Calculated properties

Calculations on tetragonal ordered Hf₀.₅Ti₀.₅O₂ (space group No. 109) with PBEsol yield a volume per atom of 11.5 Å3/atom.
With r2SCAN, we obtain for cubic NbCoCuIn (space group No. 216) a volume per atom of 14.6 Å3/atom.
Calculations on orthorhombic InGa₂As₃ (space group No. 20) with PET-OMAD-S (machine-learned potential) yield a volume per atom of 24.5 Å3/atom.
With PET-OMat-S (machine-learned potential), we obtain for monoclinic BaPd₂SnSb (space group No. 11) a volume per atom of 25.0 Å3/atom.
With PET-OMat-S (machine-learned potential), we obtain for tetragonal Ti₄Fe₅Ga (space group No. 123) a volume per atom of 12.7 Å3/atom.
With MACE-MPA-0 (machine-learned potential), we obtain for tetragonal Ni₂GaSi (space group No. 123) a volume per atom of 11.8 Å3/atom.
Calculations on Pb2SnS3 (space group Immm) with PBEsol yield a volume per atom of 25.1 Å3/atom.
Calculations on tetragonal Ca₂Zn₃ (space group No. 127) with SevenNet-0 (machine-learned potential) (remark: doubtful: it relaxed to a cell whose proportions differ from the given one's by over 8%) yield a volume per atom of 23.6 Å3/atom.
With r2SCAN, we obtain for monoclinic Ag₁₀AlCd (space group No. 12) a volume per atom of 17.3 Å3/atom.
With r2SCAN, we obtain for orthorhombic ordered CoGe₁.₅Sn₀.₅ (space group No. 39) a volume per atom of 15.3 Å3/atom.
With MS-PBEl, we obtain for cubic ordered Mg₀.₂₅Cd₁.₇₅Si (space group No. 215) a volume per atom of 21.9 Å3/atom.
With r2SCAN, we obtain for orthorhombic LaPdSi₂ (space group No. 63) a volume per atom of 19.7 Å3/atom.